{"compound": "MgBeGeO4", "space_group": "Pnma", "system": "(021) surface", "method": "r2SCAN", "surface energy [J/m²]": 1.62}
{"compound": "KC3ON4H", "space_group": "P2_1/c", "method": "r2SCAN", "elongation of the equilibrium shape": 3.16, "flatness of the equilibrium shape": 2.34, "share of the equilibrium shape on its main form of face [%]": 48, "mean surface energy of the equilibrium shape [J/m²]": 0.25, "formation energy of a 5 nm particle [eV per atom]": -0.431}
{"compound": "NdSm2Ta3O12", "space_group": "C2/c", "method": "r2SCAN", "density [g/cm³]": 8.36, "energy above competing phases [meV/atom]": 5}
{"compound": "Ge1 Hf1 Na2 O5", "space_group": "P4/nmm", "method": "r²SCAN+rVV10", "energy of formation [eV per atom]": -2.57}
{"compound": "Br1 Li1 O2 Te1", "space_group": "P2_1/m", "method": "r²SCAN+rVV10", "net moment [μB per atom]": 0.00}
{"compound": "K2MgS2", "space_group": "Ibam", "method": "r²SCAN+rVV10", "energy of formation [eV per atom]": -1.52}
{"compound": "Al3 As9 Be3 Dy4", "space_group": "P-3m1", "system": "(10-10)-oriented surface", "method": "r2SCAN", "surface energy [J/m²]": 0.70}
{"compound": "B2 Pd3", "space_group": "R-3c", "system": "(01-12)-oriented surface", "method": "r2SCAN", "surface energy [J/m²]": 1.33}
{"compound": "Cu3ZnGa2Si5AsP12", "space_group": "I-4", "method": "r2SCAN", "electronic permittivity by r2SCAN": 12.23}
{"compound": "Co14 Ni1", "space_group": "P4_2/mnm", "method": "r2SCAN", "net moment [μB per atom]": 1.78}
{"compound": "Al2 Be1 C36 Si34", "space_group": "Cm", "system": "non-spin-polarized", "method": "r2SCAN", "volume [Å³ per atom]": 10.3}
{"compound": "Hg2 In3 Li3 S15 Zn7", "space_group": "Cm", "method": "r2SCAN", "density [g/cm³]": 4.69, "energy above competing phases [meV/atom]": 40, "cohesive energy [eV/atom]": 3.14}
{"compound": "SnSb3S3Br5", "space_group": "P1", "system": "(201) surface", "method": "r²SCAN+rVV10", "surface energy [J/m²]": 0.21}
{"compound": "As1 Pt1 Ru1", "space_group": "Fm-3m", "method": "r²SCAN+rVV10", "shear modulus [GPa]": 76.7, "Young's modulus [GPa]": 206}
{"compound": "Fe3 La7 Mg1 Mn4 O24", "space_group": "R3", "system": "ion: O, by: vacancy, directions: 3", "method": "HSE06 (on a learned potential's structures, which DFT didn't relax again where its forces were small, with any size correction from that potential's own relaxations, and in HSE06's lattice)", "remark": "here with no correction for the supercell's size", "migration barrier for O by vacancies in all three directions, by HSE06 [eV]": 0.70}
{"compound": "Ac2 Mg1 N4 Si1", "space_group": "P3_121", "method": "r2SCAN", "volume [Å³ per atom]": 15.8}
{"compound": "eulytite (bismuth orthosilicate)", "method": "r2SCAN", "computed gap's slope with the logarithm of the volume [eV]": -1.57, "gap's slope with pressure [meV per GPa]": 24.0, "computed least direct gap's slope with the logarithm of the volume [eV]": -0.83}
{"compound": "Pb1 Pt8", "space_group": "R-3m", "method": "r2SCAN", "net moment [μB per atom]": 0.00}
{"compound": "Mg15BeO16", "space_group": "P42/nmc", "method": "r²SCAN0", "energy of formation [eV per atom]": -2.57}
{"compound": "Bi2 Ca1 O6", "space_group": "P-31m", "method": "HSEsol", "computed band gap [eV]": 2.89}
{"compound": "Li1 Na1 S8 Si2 Sr8", "space_group": "C2", "method": "r²SCANh", "computed least direct gap [eV]": 2.20, "computed band gap with spin-orbit coupling [eV]": 1.69, "density [g/cm³]": 3.25, "energy above competing phases [meV/atom]": 44}
{"compound": "β-bismuth arsenate", "method": "r2SCAN", "mean electron mass [electron masses]": 0.59}
{"compound": "Fe1 Ge4 In2 Ir3 Sr1", "space_group": "Cm", "system": "neutral missing Sr atom (v_Sr)", "method": "r2SCAN", "change of the net moment by a vacancy [μB]": 0.13}
{"compound": "RhAuSn2", "space_group": "C2/m", "method": "r2SCAN", "shear modulus [GPa]": 38, "Young's modulus [GPa]": 102}
{"compound": "As2 Fe1 Ga1 O8", "space_group": "C2/m", "method": "r²SCAN+U", "volume [Å³ per atom]": 11.4}
{"compound": "C2 Ta1 Zr1", "space_group": "I4_1/amd", "method": "r2SCAN", "volume [Å³ per atom]": 12.0}
{"compound": "Ca6Bi2S9", "space_group": "C2/c", "method": "r2SCAN", "net moment [μB per atom]": 0.00}
{"compound": "rhombohedral germanium selenide", "system": "neutral missing Se atom (v_Se), in the selenium-rich limit", "method": "r²SCAN+D4", "defect formation energy [eV]": 1.98}
{"compound": "Ba4 O10 Ru3", "space_group": "Cmce", "system": "neutral missing O atom (v_O)", "method": "r2SCAN", "change of the net moment by a vacancy [μB]": 0.00}
{"compound": "Al1 O1 Sn1 Ta1 Ti5", "space_group": "Pmn2_1", "method": "r2SCAN", "energy of formation [eV per atom]": -0.86}
{"compound": "As9 Gd1 S1 Sb2 Sn5 Zn6", "space_group": "P1", "method": "r²SCANh", "net moment [μB per atom]": 0.29}
{"compound": "ordered Ta4Se3.5S3.5", "space_group": "R3", "method": "r²SCAN+rVV10", "net moment [μB per atom]": 0.00}